Calculated properties

With ωB97M-V without VV10//ωB97X-D3(BJ), we obtain for gaseous Zr(NH2) (name: amidozirconium) (remark: a ground state's spin is unsure) a dipole moment μ of 0.66 D. Calculations on gaseous [ZnHI]2 with PBE0-D3(BJ) yield a molecular dipole moment of 0.01 D, an energy of the highest occupied molecular orbital of -7.83 eV, a calculated ΔE_HOMO-LUMO of 6.62 eV, a ZPVE of 37.0 kJ/mol, a standard molar entropy S°_m(298 K) of 395 J/(mol K) and a strongest IR band position (harmonic) of 1934 cm⁻¹. Calculations on gaseous [AlH2(NH2)]2 with PBE0-D3(BJ) yield a molecular dipole moment of 0.00 D, an energy of the highest occupied molecular orbital of -7.96 eV, a calculated ΔE_HOMO-LUMO of 7.35 eV, a ZPVE of 220.3 kJ/mol, a standard molar entropy S°_m(298 K) of 317 J/(mol K) and a strongest IR band position (harmonic) of 1891 cm⁻¹. With PBE0-D3(BJ), we obtain for gaseous [NbEt5]2 a molecular dipole moment of 0.22 D, an energy of the highest occupied molecular orbital of -6.62 eV, a calculated ΔE_HOMO-LUMO of 5.12 eV, a ZPVE of 1692.6 kJ/mol, a standard molar entropy S°_m(298 K) of 927 J/(mol K) and a strongest IR band position (harmonic) of 3022 cm⁻¹. Calculations on gaseous InMe3 (name: trimethylindium (TMIn)) with ωB97M-V without VV10//ωB97X-D3(BJ) yield a dipole moment μ of 0.01 D. Calculations on gaseous MoO(SiH3O)(SiH3)F2 with ωB97X-D3(BJ) yield a μ of 3.47 D. With ωB97X-D3(BJ), we obtain for gaseous Mo(N(CH3)2)F5 a μ of 6.36 D. Calculations on gaseous Si(CH3)3(OSiH2OSiH2OSiH2Cl) with ωB97X-D3(BJ) yield a μ of 0.94 D. Calculations on gaseous ScI with PBE0-D3(BJ) (remark: a ground state's spin is unsure) yield a molecular dipole moment of 3.99 D, an energy of the highest occupied molecular orbital of -4.96 eV, a calculated ΔE_HOMO-LUMO of 2.73 eV, a ZPVE of 1.6 kJ/mol, a standard molar entropy S°_m(298 K) of 254 J/(mol K) and a strongest IR band position (harmonic) of 263 cm⁻¹. With PBE0-D3(BJ), we obtain for gaseous InCl2(NHEt) a molecular dipole moment of 3.29 D, an energy of the highest occupied molecular orbital of -7.29 eV, a calculated ΔE_HOMO-LUMO of 5.25 eV, a ZPVE of 221.2 kJ/mol, a standard molar entropy S°_m(298 K) of 416 J/(mol K) and a strongest IR band position (harmonic) of 1139 cm⁻¹. Calculations on a neutral Ta atom interacting with a neutral Pt atom in vacuum (most stable electronic state found, plus sign indicates excess positive charge on the Pt side) with scalar-relativistic r2SCAN yield a net electric dipole at a pair distance of 1 Å of -1.88 D, a net electric dipole at a pair distance of 1.1 Å of -2.02 D, a net electric dipole at a pair distance of 1.2 Å of -1.43 D, a net electric dipole at a pair distance of 1.3 Å of -1.62 D, a net electric dipole at a pair distance of 1.4 Å of -0.52 D and a net electric dipole at a pair distance of 1.5 Å of 0.11 D. With ωB97M-V without VV10//ωB97X-D3(BJ), we obtain for gaseous ZnEt(NHtBu) (name: (tert-butylamido)(ethyl)zinc) a dipole moment μ of 0.14 D. Calculations on a neutral Li atom interacting with a neutral Hg atom in vacuum (most stable electronic state found, plus sign indicates excess positive charge on the Hg side) with scalar-relativistic r2SCAN yield a net electric dipole at a pair distance of 0.4 Å of -1.36 D, a net electric dipole at a pair distance of 0.45 Å of -1.29 D, a net electric dipole at a pair distance of 0.5 Å of -1.27 D, a net electric dipole at a pair distance of 0.6 Å of -1.54 D, a net electric dipole at a pair distance of 0.7 Å of -2.35 D and a net electric dipole at a pair distance of 0.8 Å of -3.45 D. With scalar-relativistic r2SCAN, we obtain for a neutral Na atom interacting with a neutral Nb atom in vacuum (most stable electronic state found, plus sign indicates excess positive charge on the Nb side) a net electric dipole at a pair distance of 0.2 Å of 0.26 D, a net electric dipole at a pair distance of 0.25 Å of 3.88 D, a net electric dipole at a pair distance of 0.3 Å of 3.39 D, a net electric dipole at a pair distance of 0.35 Å of 4.23 D, a net electric dipole at a pair distance of 0.4 Å of 5.23 D and a net electric dipole at a pair distance of 0.45 Å of 5.93 D. Calculations on gaseous Mg(OtBu)2 with PBE0-D3(BJ) yield a molecular dipole moment of 0.01 D, an energy of the highest occupied molecular orbital of -7.09 eV, a calculated ΔE_HOMO-LUMO of 6.02 eV, a ZPVE of 657.4 kJ/mol, a standard molar entropy S°_m(298 K) of 514 J/(mol K) and a strongest IR band position (harmonic) of 1274 cm⁻¹. Calculations on gaseous GeHBr (name: bromogermylene) with ωB97M-V without VV10//ωB97X-D3(BJ) yield a dipole moment μ of 1.92 D. With rev-vdW-DF2, we obtain for gaseous Al(PMe3)Cl3 (from the crystal with space group P21/m, 2 formula units per primitive cell) a μ of 7.69 D, a lowest harmonic wavenumber of 25 cm⁻¹, a mean Al–Cl bond distance of 2.131 Å and a mean Al–P bond distance of 2.410 Å. With ωB97M-V without VV10//ωB97X-D3(BJ), we obtain for gaseous GeCl(NMe2) (name: chloro(dimethylamido)germanium) a dipole moment μ of 3.11 D. Calculations on an isolated pair of neutral Mo and Xe atoms (lowest electronic state found, positive if the Xe end is positive) with scalar-relativistic r2SCAN yield a net electric dipole at a pair distance of 2.4 Å of 3.45 D, a net electric dipole at a pair distance of 2.6 Å of 3.01 D, a net electric dipole at a pair distance of 2.8 Å of 2.52 D, a net electric dipole at a pair distance of 3 Å of 2.03 D, a net electric dipole at a pair distance of 3.25 Å of 1.48 D and a net electric dipole at a pair distance of 3.5 Å of 1.01 D. With ωB97X-D3(BJ), we obtain for gaseous Rh(C2H5)(acac)I(CO) (acac: acetylacetonate) a μ of 5.87 D. With ωB97X-D3(BJ), we obtain for gaseous Ru(C2H5)F4 a μ of 3.40 D. With scalar-relativistic r2SCAN, we obtain for a neutral Si atom interacting with a neutral Ti atom in vacuum (most stable electronic state found, plus sign indicates excess positive charge on the Ti side) a net electric dipole at a pair distance of 1 Å of 2.76 D, a net electric dipole at a pair distance of 1.1 Å of 2.83 D, a net electric dipole at a pair distance of 1.2 Å of 3.07 D, a net electric dipole at a pair distance of 1.3 Å of 3.22 D, a net electric dipole at a pair distance of 1.4 Å of 3.36 D and a net electric dipole at a pair distance of 1.5 Å of 1.24 D. Calculations on gaseous Al(C9H18NO)(C7H13N)H2 (C9H18NO has SMILES CC1(C)CCCC(C)(C)N1[O-], C7H13N has SMILES C1CN2CCC1CC2) (from the crystal with space group P21/m, 2 formula units per primitive cell) with rev-vdW-DF2 yield a μ of 5.18 D, a mean Al–O bond distance of 1.781 Å and a mean Al–N bond distance of 2.040 Å. Calculations on gaseous Os(C5H5)2 (from the crystal with space group Pnma, 4 formula units per primitive cell, hypothetical packing copied from the Ru analogue) with rev-vdW-DF2 yield a μ of 0.00 D, a lowest harmonic wavenumber of 38 cm⁻¹ and a mean Os–C bond distance of 2.196 Å. With ωB97M-V without VV10//ωB97X-D3(BJ), we obtain for gaseous IrO2H2 (name: dihydridodioxoiridium) a dipole moment μ of 1.92 D. With PBE0-D3(BJ), we obtain for gaseous Li(Me-amd) (Me-amd: N,N'-dimethylacetamidinato) a molecular dipole moment of 2.18 D, an energy of the highest occupied molecular orbital of -4.86 eV, a calculated ΔE_HOMO-LUMO of 4.37 eV, a ZPVE of 345.1 kJ/mol, a standard molar entropy S°_m(298 K) of 373 J/(mol K) and a strongest IR band position (harmonic) of 1583 cm⁻¹. Calculations on gaseous Ti(NMe2)3(dmae) (dmae: 2-dimethylaminoethoxo) with PBE0-D3(BJ) yield a molecular dipole moment of 2.80 D, an energy of the highest occupied molecular orbital of -5.32 eV, a calculated ΔE_HOMO-LUMO of 4.80 eV, a ZPVE of 1024.6 kJ/mol, a standard molar entropy S°_m(298 K) of 648 J/(mol K) and a strongest IR band position (harmonic) of 2957 cm⁻¹. With scalar-relativistic r2SCAN, we obtain for a neutral K atom interacting with a neutral Br atom in vacuum (most stable electronic state found, plus sign indicates excess positive charge on the Br side) a net electric dipole at a pair distance of 0.5 Å of -1.49 D, a net electric dipole at a pair distance of 0.6 Å of -1.19 D, a net electric dipole at a pair distance of 0.7 Å of -1.74 D, a net electric dipole at a pair distance of 0.8 Å of -1.50 D, a net electric dipole at a pair distance of 0.9 Å of -1.36 D and a net electric dipole at a pair distance of 1 Å of 0.31 D. With PBE0-D3(BJ), we obtain for gaseous NiCl2(NCMe) (NCMe: acetonitrile) a molecular dipole moment of 8.79 D, an energy of the highest occupied molecular orbital of -7.55 eV, a calculated ΔE_HOMO-LUMO of 4.30 eV, a ZPVE of 129.2 kJ/mol, a standard molar entropy S°_m(298 K) of 427 J/(mol K) and a strongest IR band position (harmonic) of 454 cm⁻¹. With rev-vdW-DF2, we obtain for gaseous Hf(C14H18Si2)(NEt2)2 (C14H18Si2 has SMILES C[Si]1(C)c2ccc[c-]2[Si](C)(C)c2ccc[c-]21) (from the crystal with space group P21/c, 4 formula units per primitive cell, hypothetical packing copied from the Zr analogue) a μ of 0.32 D, a mean Hf–N bond distance of 2.096 Å and a mean Hf–C bond distance of 2.563 Å. Calculations on a neutral Ar atom interacting with a neutral Ni atom in vacuum (most stable electronic state found, plus sign indicates excess positive charge on the Ni side) with scalar-relativistic r2SCAN yield a net electric dipole at a pair distance of 0.5 Å of -1.94 D, a net electric dipole at a pair distance of 0.6 Å of -2.78 D, a net electric dipole at a pair distance of 0.7 Å of -1.85 D, a net electric dipole at a pair distance of 0.8 Å of -0.18 D, a net electric dipole at a pair distance of 0.9 Å of 1.18 D and a net electric dipole at a pair distance of 1 Å of 1.96 D. Calculations on gaseous MoHI3 with PBE0-D3(BJ) yield a molecular dipole moment of 0.55 D, an energy of the highest occupied molecular orbital of -6.84 eV, a calculated ΔE_HOMO-LUMO of 3.12 eV, a ZPVE of 21.9 kJ/mol, a standard molar entropy S°_m(298 K) of 403 J/(mol K) and a strongest IR band position (harmonic) of 274 cm⁻¹.